| formula | symmetry | case | method | result |
|---|---|---|---|---|
| Fe2Co3Ni4(100) | No. 12 | 10.0 Å thin film | TM | vacuum work function 4.5 eV |
| Zr2Sn | No. 129 | - | MACE-MPA-0 (machine-learned potential) | C44 34.23 GPa; Poisson's ratio (Voigt–Reuss–Hill average) 0.367 |
| InGa5AlSb7 | No. 8 | substitutional germanium on the antimony site (GeSb) (site 4 of 7), site fraction 1/21 | MACE-MPA-0 (machine-learned potential) | substitution energy 0.5 eV |
| Sr5Ca | P-62m | - | DFT (PBEsol) | C33 29.88 GPa; C44 6.98 GPa; Poisson's ratio (Voigt–Reuss–Hill average) 0.256; polycrystalline P-wave velocity 2.937 km/s; aggregate shear-wave velocity V_S 1.682 km/s; Θ_D (elastic) 150.8 K |